[HSE06 hybrid DFT] substitutional W on an In site near the amorphous HfO₂/amorphous In₃GaZn₂O₈ interface, a-In₃GaZn₂O₈ side, 0.7 Å from interface 2, site with 6 O nearest neighbors (remark: one site in one model; one charge is only metastable; includes a wider rearrangement of the stack; not converged with the cell's size): ε(+3/+2) − E_VBM, a-In₃GaZn₂O₈ = 3.73 eV, E_C − E_t (+3/+2, a-In₃GaZn₂O₈) = -1.47 eV, ε(+3/+2) − E_VBM, a-HfO₂ = 3.72 eV, E_C − E_t (+3/+2, a-HfO₂) = 1.83 eV